First-principles data

When Hf$_4$C$_3$ (space group R-3m) is calculated with DFT-r2SCAN, the modulus of rigidity is 95 GPa and the elastic modulus (E) is 243 GPa.
When Al$_2$Sr$_3$O$_6$ (space group P2$_1$/c) is calculated with r2SCAN+rVV10, the modulus of rigidity is 36 GPa and the elastic modulus (E) is 92 GPa.
We ran r2SCAN+rVV10 on Pt$_3$Sb$_4$Te$_2$ (space group P31m) and found that its modulus of rigidity is 24 GPa and its elastic modulus (E) is 63 GPa.
We ran r2SCAN+rVV10 on Ti$_3$HfN$_4$ (space group Cmmm) and found that its modulus of rigidity is 194 GPa and its elastic modulus (E) is 475 GPa.
We ran DFT-r2SCAN on Cu4CdZnGe2S8 (space group P-42m) and found that its modulus of rigidity is 33 GPa and its elastic modulus (E) is 87 GPa.
We ran r2SCAN+rVV10 on TbSbTe3 (space group R3m) and found that its modulus of rigidity is 21 GPa and its elastic modulus (E) is 51 GPa.
We ran DFT-r2SCAN on SnPd$_2$K$_2$ (space group P-3m1) and found that its modulus of rigidity is 5 GPa and its elastic modulus (E) is 14 GPa.
When Ir$_7$Co (space group Fm-3m) is calculated with DFT-r2SCAN, the modulus of rigidity is 215 GPa and the elastic modulus (E) is 534 GPa.